revTPSS predicts that ordered Si0.5Sn0.5 [No. 160] (remark: doubtful: it includes the strain energy of another functional's geometry) has a formation energy per atom of 0.19 eV per atom.